First-principles data

Formula; Symmetry; Functional; Calculated minimum direct energy gap [eV]
CuIn₄AlSe₈; #111; DFT-HSE06; 1.321
Rb₂LiAsF₆; #225; evGW0@r2SCAN; 8.130